DFT results

WMoTe3S, atomically thin sheet by DFT (PBE) (remark: doubtful) => ionisation energy 5.1 eV
germanium, (001) surface, 4.3 Å film, hydrogen-capped by PBE0@PBE => calculated energy gap 3.9 eV
HfSnSi2O8 in Fmm2 by DFT (PBE) (remark: doubtful) => direction-averaged hole mass mh (harmonic mean) 2.255 m_e
ilmenite-type magnesium metastannate, (0001) surface, 4.7 Å film by PET-OMAD-S+D3(BJ) (machine-learned potential) => surface energy per unit area 1.3 J m⁻²